Computed values

Within PBE, AlIn₅P₆ in No. 157 is found to have a mean electron mass of 0.08 electron masses.
Within PBE+D3(BJ), SbBr₃ in No. 12 is found to have an energy of formation of -0.83 eV per atom. Experiment gives SbBr3 (orthorhombic) a formation enthalpy of -259.4 kJ/mol, or -0.6721 eV/atom (298 K).
Cd₄SSeTe₂ in No. 25 was studied in PBE, where its energy of formation equals -0.52 eV per atom.
A sheet of PbSn3O4 in Amm2 (1 layer) was studied in PBE+D3(BJ) (remark: doubtful), where its electron affinity equals 2.71 eV.
Within WC, substitutional Mg on the Sc site in ScGa₂AlO₆ in No. 146 (1 of 4 replaced) is found to have a net spin moment of the cell of 0.952 μB and a largest spin moment on one atom of 0.059 μB.
Within WC, substitutional Mn on the Cu site in chalcopyrite CuGaSe₂ (-1.6% (001) epitaxial strain, dopant fraction 1/8) (remark: doubtful: it includes the strain energy of another functional's geometry) is found to have a substitution energy of 0.82 eV.
a GeSi₅(010) slab in No. 44 (11.6 Å thick hydrogen-passivated film) was studied in MACE-MPA-0 (machine-learned potential), where its surface energy relative to the bulk and H2 molecules equals 0.026 J/m².
Within PBEsol, Ba2SnAs2 in Cmc21 is found to have a shear modulus (Hill average) of 18.81 GPa, a Young's modulus (Hill average) of 48.09 GPa, a highest zone-centre vibration of the computed cell of 194.4 cm⁻¹, a Poisson's ratio (Hill average) of 0.279, a longitudinal speed of sound in a polycrystal of 3.286 km/s and a transverse speed of sound in a polycrystal of 1.821 km/s.
Within HSE06@PBE, a BiPO₄(001) slab in No. 63 (14.4 Å slab) is found to have a calculated smallest direct gap of 5.312 eV.
Bi₄Sb₄S₆Te₅Se in No. 6 was studied in PBE+D3(BJ), where its mean distance from Se to its 3 nearest neighbours equals 2.855 Å and its mean distance from Te to its 3 nearest neighbours equals 3.099 Å.
Substitutional F on the N site (next to 3 Nb and 3 Ta) in TaNb₃N₄ in No. 187 (1 of 16 replaced) was studied in PBEsol, where its density of states within about 0.4 eV of the Fermi level equals 0.261 states/eV per atom.
The (001) surface of MnP-type PtGe in Pnma (6.1 Å film) was studied in PBEsol, where its surface energy equals 1.26 J/m².
Within PBE, substitutional Mn on the Cu site (site 2 of 2) in Co₃Cu₃Cd₂N₂ in No. 115 (16.7% Mn doping) (remark: doubtful) is found to have a largest spin moment on one atom of 2.245 μB.
Within PET-OMat-S (machine-learned potential), Pd2GeSi in Pmn21 is found to have an energy of formation of -0.48 eV per atom.
Si substituting for Sb in a sheet of BiSbSeTe2 (1 in 4) was studied in PBEsol (remark: doubtful: the moment doesn't fit the electron count, so bands are partly filled on this k-mesh), where its net spin moment of the cell equals 0.778 μB and its largest spin moment on one atom equals 0.113 μB.
Within PBEsol, a neutral vacant Cd site (site 1 of 2) in Cd₂Zn₂S₃Se in No. 156 (pure-element reservoirs, 32-atom supercell) (remark: doubtful) is found to have a defect formation energy of 3.66 eV.
Ge₃C₂ in No. 8 was studied in PBEsol, where its density of states within about 0.4 eV of the Fermi level equals 0.205 states/eV per atom.
a SnSiGe₂(100) slab in No. 31 (10.3 Å thick hydrogen-passivated film) was studied in PBEsol, where its distance between the film's outermost nuclei other than H equals 8.372 Å and its shortest distance between two atoms other than H equals 2.385 Å.
The neutral O interstitial in MnSe in No. 164 (Se-rich case, periodic cell with 36 atoms) was studied in LDA (remark: doubtful: it includes the strain energy of another functional's geometry), where its defect formation energy equals -0.84 eV.
Substitutional Au on the Hg site in BeCdHgSe₃ in No. 156 (1 of 4 replaced) was studied in r2SCANh, where its calculated gap between filled and empty levels equals 0.000 eV.
The (100) surface of NbNiAl2 in I-4m2 (7.5 Å film) was studied in PBEsol, where its work function equals 4.06 eV.
A neutral O vacancy (next to 3 Al and 1 Mg) in MgCdAl4O8 in F-43m (28-atom cell) was studied in PBE, where its calculated widest gap near the Fermi level equals 1.769 eV and its calculated gap between filled and empty levels equals 1.769 eV.
ZrWN2O2 in C2/m was studied in PBEsol, where its mean distance from Zr to its 6 nearest neighbours equals 2.169 Å.
A neutral Si vacancy in YScSi2O7 in C2 (33-atom cell, from the pure elements) was studied in r2SCAN (remark: doubtful: the run may have ended in a false, metastable or unconverged electronic or spin state), where its defect formation energy equals 15.94 eV.